First-principles data

crystal, system, functional, remark, E_form(q = +2) [eV], E_form(q = +1) [eV], E_form(q = 0) [eV]
an O vacancy near the interface of amorphous Al2O3 on ZnO(11-20), "0.5 Å into the ZnO from interface 1, at a site bonded to 1 Al + 3 Zn, Fermi level at the VBM of ZnO, against O2 molecules", r2SCAN, one site in one model; not checked against measurements, 2.56, 3.91, 4.86